First-principles data

* spinel ZnGa2O4, uniaxial [110] strain of -1.5%: HSE06 theoretical smallest direct gap 4.581 eV, energy relative to the unstrained cell 1.811 meV/atom, uniaxial stress, positive in tension -3.754 GPa
* Bi2Sb2S3Te3 in R-3m: LDA elastic constant C44 34.27 GPa, Poisson's ratio (Hill average) 0.258
* orthorhombic Ta2PtPd in Amm2, no. 38: r²SCAN+SOC volume 16.4 Å³ per atom
* orthorhombic Ti2HfN3 in Immm, no. 71: PBEsol theoretical band gap 0.00 eV
* tetragonal Ca8SnGeP2 in I4/mmm, no. 139, external pressure of 1 GPa: HSE06 (remark: without LO-TO splitting) top optical phonon 230 cm⁻¹
* rhombohedral GeSi8C in R3m, no. 160, +1% biaxial strain parallel to (10-10): GFN1-xTB (tight binding) volume 20.1 Å³ per atom
* cubic FeNbF6 in Fm-3m, no. 225, +0.5% biaxial strain parallel to (001): LDA net moment 0.38 μB per atom
* Pb3SnSe4 in R-3m, -1% biaxial strain in the (0001) plane: GFN1-xTB (tight binding) volume 24.8 Å³ per atom
* ScAlB4 in Pmmm: HSE06 theoretical band gap 0.00 eV
* rhombohedral MgCN2 in R-3m, no. 166: LDA (remark: doubtful: it includes the strain energy of another functional's geometry) energy of formation -0.81 eV per atom [observed: formation enthalpy = -60.3 kcal/mol (298 K)]
* NbNiSi in I4/mmm: PBEsol elastic constant C33 414.7 GPa, elastic constant C44 123.0 GPa, Drude plasma energy (mean over directions) 3.289 eV, Drude plasma energy (in the basal plane) 2.993 eV, Drude plasma energy (along c) 3.813 eV, resistivity times mean free path, ρλ (mean over directions) 14.96 10⁻¹⁶ Ω m²
* orthorhombic TiS2 in Pbca, no. 61: PBEsol (remark: without LO-TO splitting) top optical phonon 417 cm⁻¹